First-principles data

PBE+rVV10L gives Li4TiS4 (I-42m) a ΔE$_f$ of -1.37 eV/atom.
MACE-MPA-0+D3(BJ) (machine-learned potential) predicts that a 2D sheet of Sb$_2$SeTe$_2$ (bilayer, 180° twist, Te on top of Se) has an interlayer binding energy of the bilayer of 0.268 J/m^2.
DFT-PBEsol predicts that NaLiTe (P4/nmm) (remark: doubtful) has an average electron effective mass of 0.20 m_0.
DFT (LDA) gives K$_2$TeCl$_6$ (No. 225) an average electron effective mass of 0.43 m_0.
SevenNet-l3i5 (machine-learned potential) predicts that Rb$_2$NaAuO (No. 123) has a V/N of 29.9 Å³ per atom.
PET-OMat-S+D3(BJ) (machine-learned potential) predicts that Ga2AsP (P-4m2) (3 + 3 superlattice) has a Θ$_D$ (elastic) of 361.2 K.
PBE+D3(BJ) predicts that a 2D sheet of InScSTe$_2$ (two monolayers in the same orientation, sulfur above indium) (remark: doubtful) has an electron affinity (EA) of 4.67 eV.
DFT-PBEsol gives AlN (No. 216) an average electron effective mass of 0.37 m_0.
DFT (r2SCAN) gives MoVSe$_4$ (No. 187) (remark: doubtful: the gap is so narrow that the bands may be crossed or inverted) a computed bandgap energy of 0.13 eV.
rSCAN predicts that LuScPBi (No. 10) ((1+1) SL) has a near-Fermi-level density of states (DOS, window half-width ≈ 0.4 eV) of 0.368 states/eV per atom.
PET-OMat-S (machine-learned potential) gives ZnCdSeTe (P3m1) (3 + 3 superlattice) a ΔE$_f$ of -0.54 eV/atom.
PET-OMAD-S (machine-learned potential) gives SnGeSeS (No. 8) ((2+2) SL) a V/N of 23.4 Å³ per atom.
PBE+D3(BJ) gives a 2D sheet of PbI$_2$ (2L, θ = 0°, I aligned over a deeper I atom) a valence band maximum below the vacuum level of 6.26 eV.
HSE06@PBE gives a 2D sheet of InGaS$_2$ (two monolayers in the same orientation, sulfur above indium) a computed bandgap energy of 2.17 eV.
PBE+D2 gives a 2D sheet of In$_2$SeS (two monolayers in the same orientation, selenium above sulfur) a computed direct gap E$_g$,dir of 1.370 eV.
PBE+D3(BJ) predicts that a sheet of InSbTe3 (two layers, parallel, Te over a deeper Te) (remark: doubtful) has an electron affinity (EA) of 4.49 eV.
DFT (r2SCAN) gives KAgTa$_2$O$_6$ (No. 123) ((1+1) SL) (remark: doubtful: it includes the strain energy of another functional's geometry) a ΔE$_f$ of -2.59 eV/atom.
DFT (r2SCAN) gives MnPtSe$_2$ (No. 51) a near-Fermi-level density of states (DOS, window half-width ≈ 0.4 eV) of 0.536 states/eV per atom, a spin polarisation of the electronic states near the Fermi level of -17.01 % and a largest on-site spin moment of 3.763 μB.
MACE-MPA-0+D3(BJ) (machine-learned potential) predicts that cubic antiperovskite Sr$_3$GeO (No. 221) has a ΔE$_f$ of -1.56 eV/atom.
DFT (r2SCAN) gives CdMg$_3$Se$_2$S$_2$ (No. 6) ((2+2) SL) a hole effective mass m$_h$* harmonically averaged over directions of 0.708 m_0.
rev-vdW-DF2 predicts that a 2D sheet of GaS (180°-twisted bilayer with S in the hollow position) has an interlayer binding energy of the bilayer of 0.254 J/m^2.
DFT-PBE predicts that rhombohedral BiAlO$_3$ has a computed bandgap energy of 2.87 eV.
DFT (r2SCAN) predicts that Au3CuSn2Sb2 (P2) (2 + 2 superlattice) has a V/N of 22.4 Å³ per atom.
PET-OMat-S (machine-learned potential) gives CoNiCu$_2$ (No. 99) a second-order elastic constant C$_{44}$ of 98.79 GPa, a polycrystalline Poisson's ratio ν (Hill average) of 0.316, a polycrystalline longitudinal sound velocity of 5.367 km/s, a polycrystalline transverse sound velocity of 2.781 km/s and a Θ$_D$ (elastic) of 413.1 K.
revTPSS gives NaSbSe$_2$ (No. 59) a V/N of 25.5 Å³ per atom.
PBE+D3(BJ) predicts that a 2D sheet of BiSbSe$_3$ (two monolayers in the same orientation, selenium above antimony) has a lattice parameter along the a axis of 4.061 Å, a mean nearest-neighbor separation of 2.857 Å, an out-of-plane distance between the outermost atoms of 16.75 Å and a centre-to-centre interlayer spacing of 9.786 Å.
PBE+D3(BJ) predicts that Zn$_2$SSe (No. 115) has a computed bandgap energy of 1.48 eV.
DFT (r2SCAN) predicts that TaMoN$_2$ (No. 187) has a lattice parameter along the a axis of 2.910 Å, a c of 5.724 Å, a density of 12.06 g/cc, a mean nearest-neighbor separation of 2.207 Å and an average nearest-neighbor distance around Mo (CN = 6) of 2.207 Å.
PET-OMat-S (machine-learned potential) gives Sn$_2$SiGeC$_4$ (No. 156) ((3+3) SL) a V/N of 13.9 Å³ per atom.
DFT-PBE predicts that PdPtBiSn (No. 187) ((4+4) SL) has a V/N of 22.2 Å³ per atom.
DFT-PBEsol predicts that Hg$_2$TeSe (No. 156) has a ΔE$_f$ of -0.15 eV/atom.
PBE+D3(BJ) gives ZrSnSSe$_3$ (No. 156) ((2+2) SL) a density of 5.455 g/cc, a mean nearest-neighbor separation of 2.663 Å, a lattice parameter along the a axis of 3.754 Å, a c of 23.89 Å, an average nearest-neighbor distance around Sn (CN = 6) of 2.682 Å and an average nearest-neighbor distance around Zr (CN = 6) of 2.663 Å.